{"compound": "ordered Sc0.5Ga0.25Al0.25N", "space_group": "P4/mmm", "system": "external pressure of 2.5 GPa", "method": "HSE06", "volume [Å³ per atom]": 10}